First-principles data

We ran DFT-PBEsol on NbMoN$_2$ [P$\bar{6}$, no. 174] and found that its heat of formation is -0.9 eV/atom.